First-principles data

r2SCAN meta-GGA predicts that the Y2Si (1 1 2) surface (I4/mmm, no. 139) has a surface energy of 1.0 J/m².